Sn<sub>3</sub>S<sub>5</sub>Se [Cm], sheet, number of layers: 2
functional: PBE+D3(BJ)
remark: doubtful
IP: 6.2 eV